{"compound": "příbramite (copper antimony diselenide)", "system": "+1.5% (001) biaxial strain", "method": "r²SCAN", "maximum first-shell bond length around copper [Å]": 2.427, "lattice strain perpendicular to the (001) planes [%]": -1.357}